diffusion of the pair of substitutional Mg and a vacancy on Ni sites along the (110) twin boundary in MnP-type NiSi by DFT-r2SCAN (remark: not checked against measurements; the defect's lowest form includes an antisite, and might come apart) -> defect formation energy at the boundary minus that of the same defect in bulk NiSi -1.62 eV